{"compound": "amorphous multicomponent oxide with In, Ga and Zn cations in a mole ratio of 5:1:6", "system": "Zn atom (bonded to 4 O at 1.93 to 1.99 Å), defect-free, melt-quenched sample 3", "method": "LAK on r2SCAN geometries", "remark": "such values missed their lab check; a learned potential made the glass", "quadrupole coupling C_Q of ⁶⁷Zn [MHz]": 22.3}
{"compound": "Si(100)-2×1 with the dangling bond of every dimer atom saturated by one F", "system": "etch step (*Si)SiF3 + HCl(g) → *SiH + SiClF3(g) (HCl breaking the last Si-Si back bond; once the site has reacted with 2 F2), 1.18 nm² surface cell", "method": "r2SCAN+rVV10", "Si-Cl distance at the transition state (a bond that the reaction forms) [Å]": 2.81, "Si-H distance at the transition state (a bond that the reaction forms) [Å]": 1.85, "Cl-H distance at the transition state (a bond that the reaction breaks) [Å]": 1.74, "Si-Si distance at the transition state (a bond that the reaction breaks) [Å]": 2.67, "lower bound on the transition state's imaginary frequency [cm-1]": 754}
{"compound": "amorphous multicomponent oxide with In, Ga and Zn cations in a mole ratio of 1:1:4", "system": "Zn atom (bonded to 4 O; 3.23 Å from the defect) at an O vacancy holding one H (charge -1; as H on metal; the missing O was bonded to 1 Ga and 2 Zn; nearest metals Ga at 1.9 Å, Zn at 2.0 Å, Zn at 2.5 Å, Zn at 3.5 Å and Zn at 3.6 Å)", "method": "LAK on r2SCAN geometries", "remark": "such values missed their lab check; a learned potential made the glass; metals trap two of the electrons, and in HSE06 such forms are almost never as stable as charge +1; includes a lasting rearrangement of the glass", "quadrupole coupling C_Q of ⁶⁷Zn [MHz]": 13.9}
{"compound": "amorphous multicomponent oxide with In, Ga and Zn cations in a mole ratio of 3:1:1", "system": "O atom (neighbours In at 2.12 Å (which has 6 O), In at 2.14 Å (6 O), In at 2.18 Å (5 O), In at 2.28 Å (4 O); 3.66 Å from the defect) at an O vacancy (charge 0; the missing O was bonded to 3 In; nearest metals In at 1.7 Å, In at 2.0 Å, In at 2.6 Å, Zn at 3.3 Å and In at 3.6 Å)", "method": "r2SCAN ΔSCF", "remark": "not checked against measurements; a learned potential made the glass", "core-level O 1s binding-energy shift (relative to its element's mean in the defect-free film) [eV]": -0.42}
{"compound": "wurtzite AlN", "space_group": "P63mc", "system": "interstitial Mg, charge +2", "method": "r2SCAN + T-matrix", "remark": "not checked against measurements; the defect's scattering is probably a little low; a weak resonance can come from the cell's size", "resonant phonon-scattering frequency [THz]": 6.0}
{"compound": "rhombohedral IGZO (ZnInGaO4)", "space_group": "R3m, no. 160", "system": "Ar interstitial (Ar_{i})", "method": "HSE06", "remark": "the carriers may be the host's own; a lower state may be missing; the host's gap may be too narrow; this method missed its lab check", "transition level above valence band (+2/0) [eV]": 2.01, "transition level below conduction band (+2/0) [eV]": 1.02}
{"compound": "reaction SbHCl(g) + e⁻ → SbH⁺(g) + Cl(g) + 2e⁻", "method": "ωB97M-V//ωB97X-D3(BJ)", "remark": "not checked against measurements", "thermochemical threshold energy at 0 K [eV]": 11.74}
{"compound": "Co(acac)2 adsorbed on α-cristobalite SiO2(101) with 4.9 single silanols per nm²", "system": "intact molecule, surface coverage 0.61 nm^-2", "method": "ωB97M-V//r2SCAN+rVV10", "remark": "the same calculation in r2SCAN+rVV10 missed its lab check", "adsorption energy (negative if bound) [eV]": -1.32}
{"compound": "SiI4 adsorbed on bare Cu(111)", "system": "coverage 1.14 per nm², reacted: split into SiI (on Cu) and 3 × I (on Cu), 3 I-Si bonds opened", "method": "r2SCAN+rVV10", "shortest bond from adsorbate I to surface Cu [Å]": 2.66, "shortest bond from adsorbate Si to surface Cu [Å]": 2.24}
{"compound": "CH3CH* + O* → CH3C* + OH* on Mo(321)", "method": "rev-vdW-DF2", "remark": "not checked against measurements", "reaction energy (each species adsorbed separately) [eV]": -0.01}
{"compound": "wurtzite AlN doped with 25% Sc on the cation sites", "system": "film orientation (0001), +3% biaxial strain, Al36Sc12N48 simulation cell, one quasi-random structure", "method": "r2SCAN+rVV10", "remark": "this method missed its lab check", "optical permittivity perpendicular to c": 4.86, "optical permittivity along c": 5.12}
{"compound": "Y-substituted polar orthorhombic HfO2 with Y on 12.5% of cation sites and 3.12% of the O sites vacant to compensate it", "system": "stress-free, one Hf28Y4O62 SQS, most favourable unconstrained ferroelectric reversal path identified in a cell of 32 f.u.", "method": "LDA", "remark": "not checked against measurements; its saddle is one of uniform reversal", "switching barrier [meV per formula unit]": 30.9}
{"compound": "tetragonal tungsten silicide (WSi2)", "space_group": "I4/mmm, no. 139", "system": "C11b, compression ∥ [001], all other σij = 0", "method": "r2SCAN", "distance between the Si-Si neighbours that the load stretches most (at 10% compressive strain) [Å]": 2.606, "distance between the Si-Si neighbours that the load stretches most (at 12% compressive strain) [Å]": 2.606, "distance between the Si-Si neighbours that the load stretches most (at 14% compressive strain) [Å]": 2.618, "distance between the Si-Si neighbours that the load stretches most (at 16% compressive strain) [Å]": 2.635}
{"compound": "ZB gallium monoarsenide", "system": "vacant Ga site (Va_{Ga}), charge -2, spin 1/2, about C3v symmetry, nucleus: Ga with 4 As at 2.43 to 2.48 Å, 4.61 Å from the atom with the most spin, mean of 6 alike", "method": "PBEsol on HSE06 geometries", "remark": "sensitive to the k-mesh; rough, as it's sensitive to the k-mesh; the isotropic part lacks core polarization", "isotropic ⁶⁹Ga hyperfine coupling a [MHz]": -5.27, "axial ⁶⁹Ga hyperfine coupling b (A∥ = a + 2b) [MHz]": -0.17}
{"compound": "process SiF2(NiPr2)(g) + e⁻ → SiF2(g) + NiPr2⁺(g, rearranged) + 2e⁻", "method": "ωB97M-V//ωB97X-D3(BJ)", "remark": "not checked against measurements", "thermochemical threshold energy at 0 K [eV]": 6.91}
{"compound": "gaseous W(C6H6)(CO)2⁻", "system": "doublet, anion of: (benzene)dicarbonyltungsten", "method": "ωB97X-D3(BJ)", "shortest W-C distance (center to ligand) [Å]": 1.984, "longest W-C distance (center to ligand) [Å]": 2.300, "C-W-C angle [degrees]": 95, "C-W-C6H6 angle [degrees]": 133}
{"compound": "gallium zinc oxide (amorphous, 1 Ga per 1 Zn)", "system": "H atom (neighbours Ga at 1.60 Å (which has 3 O), Ga at 1.97 Å (4 O); nearest O at 2.30 and 2.52 Å) at an O vacancy holding one H (charge 0; as H on metal; the missing O was bonded to 3 Ga; nearest metals Ga at 1.8 Å, Ga at 1.9 Å, Ga at 2.3 Å, Zn at 3.1 Å and Zn at 3.2 Å)", "method": "r2SCAN", "remark": "a learned potential made the glass; this form is never the stable one in HSE06", "net s spin on the atom (in its PAW sphere) [electrons]": 0.002}
{"compound": "appearance of I⁺ from gaseous SiFClI2 under electron impact (co-products: SiFClI + 2 e⁻)", "method": "CCSD(T)//ωB97X-D3(BJ)", "remark": "not checked against measurements", "thermochemical threshold energy at 0 K [eV]": 13.31}
{"compound": "the aqueous reaction CH3C(O)OOH + SiHF2(SiH3) → CH3COOH + SiHF2(OSiH3)", "system": "undissociated molecules at 1 mol/L in pure water, no explicit solvent", "method": "r2SCAN-D4/SMD//B3LYP-D4", "remark": "checked against only a few measurements", "Gibbs energy of reaction at 25 °C [kJ/mol]": -536.1}
{"compound": "orthorhombic Rh2Si", "space_group": "Pnma, no. 62", "system": "native Rh interstitial (Rh_{i})", "method": "r2SCAN", "remark": "not checked against measurements", "migration volume (along a) [Å³]": -0.2, "Vineyard attempt frequency (along a) [THz]": 14, "magnitude of the saddle's imaginary frequency (along a) [THz]": 1.1}
{"compound": "acetylacetone (enol) adsorbed on amorphous Al2O3 with 7.2 OH per nm²", "system": "coverage 0.90 per nm², intact", "method": "RPA+rSE@PBEsol//r2SCAN+rVV10", "remark": "not checked against measurements; one small patch, and a learned potential made the glass; the surface is metastable, as it has a lower form", "adsorption energy (negative if bound) [eV]": -1.39}
{"compound": "CO* -> C* + O* on Si-terminated CoSi2(111)", "method": "RPBE//rev-vdW-DF2", "remark": "not checked against measurements; the surface itself rearranges", "reaction energy (each species adsorbed separately) [eV]": 1.83}
{"compound": "hydroxylated β-Ga2O3(010) surface with 5.8 terminal and 5.8 bridging OH groups per nm²", "system": "C atom (in C2H5S; bonded to 3 H and C) of the adsorbed product of the step OH* + EtSH → SEt* + H2O, coverage 0.73 × 10¹⁴ cm⁻²", "method": "r2SCAN+rVV10", "remark": "the product may have lower forms", "shortest bond length C-H [Å]": 1.09, "longest bond length C-H [Å]": 1.10, "bond length C-C [Å]": 1.52, "height above the adsorbate-free surface's top heavy atom [Å]": 1.1}
{"compound": "H_i in a-Ga-Zn-O (Ga:Zn = 5:1)", "system": "174-atom supercell, sample 5", "method": "HSE06 (relaxed in HSE06) + transition-state theory with r2SCAN prefactors", "remark": "a learned potential made the glass; the activation energy is too high, to judge by measurements", "activation energy of the defect's diffusivity (charge +1, 100 to 400 °C) [eV]": 1.13, "log10 of the diffusivity's Arrhenius prefactor in cm²/s (charge +1, 100 to 400 °C)": -2.0}